Crystal & Symmetry & Case & Functional & Remark & Result \\
\hline
Ru(0001), with a quarter layer of O in hcp hollows (2×2) & - & band of the rock of CH3 bonded to Al (mixed with the rock of CH3 bonded to Al and Ru; Al-C stretch of CH3 bonded to Al; the higher in wavenumber of 2 such; one mode per cell) at the reacting site after the step AlMe3 → AlMe2* + Me*, 1.0 nm² cell & r²SCAN+rVV10 & such values missed their lab check in r2SCAN+rVV10; the product may have lower forms & vibrational frequency in the harmonic approximation 697 cm⁻¹ \\
cubic Y2O3 & Ia-3 & Al on Y's site next to interstitial O, charge -2, C1 symmetry, local vibrational mode: the highest of 5, shared by the defect's O and Al & PBEsol at r²SCAN's lattice & its lab check passed, but had no case like this & vibrational frequency in the harmonic approximation 756 cm⁻¹ \\
CuAu-I ordered GaInAs2 & - & H(i)-Va(In), In and Ga in alternate (001) planes (the real alloy is mostly random), charge -1, Cs symmetry, local vibrational mode: the 2nd highest of 3, a bend or wag of H across its bond to As & r²SCAN & a nearby empty level may soften the modes too much & vibrational frequency in the harmonic approximation 582 cm⁻¹; harmonic frequency calculated in the 64-atom host supercell with one k-point 606 cm⁻¹; harmonic frequency with the defect's H replaced by D 418 cm⁻¹ \\
α-cristobalite SiO2(101) with 4.9 single silanols per nm² & - & band of the O-H stretch of weakly hydrogen-bonded OH bonded to Si (the lower in wavenumber of 2 such; 2 modes per cell) at the reacting site before the step O-H* + SiMe2(NMe2)2 → O-SiMe(NMe2)2* + CH4, 1.6 nm² cell & PBEsol & such values missed their lab check in r2SCAN+rVV10 & intensity-weighted ⟨ν̃_harm⟩ 3492 cm⁻¹ \\